Simulation summary

crystal & case & functional & association energy for C_N (q = 0) + Ti_Al (q = +1) ⇌ (C_N–Ti_Al) (q = +1) (isolated defects minus complex) [eV] & association energy for C_N (q = -1) + Ti_Al (q = +1) ⇌ (C_N–Ti_Al) (q = 0) (isolated defects minus complex) [eV] & association energy for C_N (q = -1) + Ti_Al (q = 0) ⇌ (C_N–Ti_Al) (q = -1) (isolated defects minus complex) [eV] \\
\hline
wurtzite AlN & complex of a carbon-for-nitrogen substitution and a titanium-for-aluminum substitution & r²SCAN & 0.25 & 1.23 & 0.14 \\